crystal  space group  system  functional  remark  result
F-terminated m-HfO₂(1̄11) (18.3 F nm⁻²)  -  etch step HBr(g) → Br (on 1 Hf) + H (on 1 O), with the surface's Hf-F and Hf-F formed, and O-Hf and Hf-F parted (HBr splitting its H-Br bond, starting over Hf and O), 1.31 nm² cell  rev-vdW-DF2//r²SCAN+rVV10  not checked against measurements; the surface is metastable, as it has a lower form  adsorption energy before reaction (negative if bound) -0.24 eV; energy of the product relative to the separated reactants 0.79 eV
(101) surface of α-cristobalite SiO₂ with 4.9 Q³ silanols/nm²  -  band of the O-H stretch of hydrogen-bonded OH bonded to Si (one mode per cell) at the reacting site after the step B-O-H* + Hf(NMe2)4 → B-O-Hf(NMe2)3* + HNMe2 (earlier: BCl3 binds at O-H and loses Cl as HCl, then H2O replaces the grafted group's Cl with OH, releasing HCl (twice)), 1.6 nm² cell  rev-vdW-DF2  such values missed their lab check in r2SCAN+rVV10; the product may have lower forms  harmonic vibrational wavenumber ν̃ 3262 cm^-1
polar orthorhombic (Pca21) ZrO2  -  (011) film at -3% biaxial strain, uniform polarization reversal through the tetragonal structure  r²SCAN  the same calculation in r2SCAN+rVV10 missed its lab check; real films switch at far lower fields  intrinsic switching field from the maximum slope of the energy path, forward 9.1 MV/cm; intrinsic coercive field for backward switching, from the steepest slope of the energy path 8.9 MV/cm
hydroxylated wz-ZnO(0001) (5.6 μ-OH nm⁻²)  -  surface O atom (bonded to 2 Zn, and to Ga of the adsorbate; 0.2 Å above the adsorbate-free surface's top heavy atom) beside the adsorbed product of the step O-H* + GaCl3 → O-GaCl2* + HCl, coverage 0.92 per nm²  r²SCAN ΔSCF on r²SCAN+rVV10 geometries  its lab check passed, but had no case like this; the slab has an unscreened polarization field; the product may have lower forms  final-state component of the O 1s CLS (referenced to the substrate line) 0.20 eV
substrate-free (101̄1) slab of 6 cation planes cut from hexagonal La₂O₃ (space group P-3m1)  -  indexed on a 3.9 × 3.9 × 6.1 Å cell, 2×1 cell, with 3 HF taken up on each face per 55 Å² cell  PBEsol on r²SCAN+rVV10 geometries  not checked against measurements; sensitive to the arrangement of H  unsigned vacuum potential jump ΔV_vac between opposite faces 0.01 eV
wurtzite gallium nitride  -  Li on the Ga site neighboring Mg on the Ga site, in its lowest form at each charge  HSE  the pair may not be bound; not checked against measurements  thermodynamic transition level ε(-1/-2) relative to the valence band maximum at a hydrostatic volumetric strain of -1.5% 1.033 eV; thermodynamic transition level ε(-1/-2) relative to the valence band maximum at a hydrostatic volumetric strain of +1.5% 1.055 eV; ε(-1/-2) − E_VBM at -2% biaxial (001) strain 1.018 eV; ε(-1/-2) − E_VBM at +2% biaxial (001) strain 0.953 eV; (-1/-2) charge transition level above the VBM at -1% strain under uniaxial stress along [100], most favorable defect orientation 1.012 eV; (-1/-2) charge transition level above the VBM at +1% strain under uniaxial stress along [100], most favorable defect orientation 1.032 eV
LaF₃(0001) slab  -  ligand transfer F* + BCl3 → Cl* + BFCl2, which hands Cl to a top La atom (originally bonded to 9 F; already with 1 Cl in place of as many F), 1.33 nm² cell  r²SCAN+rVV10  other bonds change too  difference in zero-point energy between the transition state and the adsorbed state (TS minus adsorbed) 0.01 eV; ΔZPE‡ (separated reactants → TS) 0.04 eV; zero-point energy correction to the reaction energy, from separated reactants to separated products 0.03 eV
zinc-blende GaAs  F-43m  As on Ga's site next to Si on Ga's site, charge +1, Cs symmetry, local vibrational mode: the 3rd highest of 3  r²SCAN  the cell may be too small  ω_harm 368 cm^-1; harmonic mode frequency ω (64-site supercell, Brillouin zone sampled at one point) 363 cm^-1; ω_harm (defect ²⁸Si → ³⁰Si) 358 cm^-1